Calculated properties

crystal	space group	case	functional	result
PbSrTi2O6	P4mm, #99	-	WC	volume 12.1 Å³/atom
MnFe	P4/mmm, #123	on the lattice of MnGa	r²SCAN+rVV10	net moment 3.25 μB/atom